First-principles data

Crystal  Symmetry  Case  Theory  Remark  Result
orthorhombic NiLa2N2  Fmmm, #69  -  DFT (LDA)  -  electronic DOS in a window of about ±0.4 eV centered on the Fermi energy 0.432 states/eV per atom
Sc3ZrSn2  P-4m2  Hf substituting for Zr, 1 in 4  DFT-PBEsol  -  electronic DOS in a window of about ±0.4 eV centered on the Fermi energy 0.846 states/eV per atom
orthorhombic Co2Fe2NbZr  Imm2, #44  -  DFT-r2SCAN  -  electronic DOS in a window of about ±0.4 eV centered on the Fermi energy 1.021 states/eV per atom; spin polarisation of the electronic states near the Fermi level -10.10 %; largest local magnetic moment (spin contribution) 2.241 μ_B
HfTiIr4Zn2  P4/mmm  -  DFT-HSE06  doubtful  electronic DOS in a window of about ±0.4 eV centered on the Fermi energy 0.098 states/eV per atom
Si4C  Imm2  Bi substituting for Si (site 2 of 5), 1 in 40  DFT-PBEsol  doubtful: it relaxed to a cell whose proportions differ from the given one's by over 8%  electronic DOS in a window of about ±0.4 eV centered on the Fermi energy 0.127 states/eV per atom
triclinic Cu7Pt3  P-1, #2  neutral vacant platinum site (Va_Pt) (next to 10 Cu and 2 Pt), simulation box of 30 atoms  DFT-PBEsol  -  electronic DOS in a window of about ±0.4 eV centered on the Fermi energy 0.475 states/eV per atom
cubic ZnPtHfMg  F-43m, #216  -  r2SCAN+SOC  -  electronic DOS in a window of about ±0.4 eV centered on the Fermi energy 0.379 states/eV per atom
tetragonal AlCoIrTi  P4mm, #99  nickel substituting for iridium (Ni_Ir), 1 in every 8 substituted  DFT-r2SCAN  -  electronic DOS in a window of about ±0.4 eV centered on the Fermi energy 0.660 states/eV per atom
Ti2In5  P4/mbm  -  AM05  -  electronic DOS in a window of about ±0.4 eV centered on the Fermi energy 0.691 states/eV per atom
cubic Zn6Ru  Fm-3m, #225  indium substituting for zinc (In_Zn), 1 in every 24 substituted  DFT-HSE06  -  electronic DOS in a window of about ±0.4 eV centered on the Fermi energy 0.302 states/eV per atom
ZrSi2  Cmcm  Mn substituting for Si (next to 2 Si and 6 Zr), 1 in 36  rMS-RPBEl  -  electronic DOS in a window of about ±0.4 eV centered on the Fermi energy 0.240 states/eV per atom; spin polarisation of the electronic states near the Fermi level 1.47 %; total spin magnetic moment of the cell 3.75 μ_B; largest local magnetic moment (spin contribution) 3.381 μ_B
Pt4Ag5  I4/mmm  -  r2SCAN-L  -  electronic DOS in a window of about ±0.4 eV centered on the Fermi energy 0.650 states/eV per atom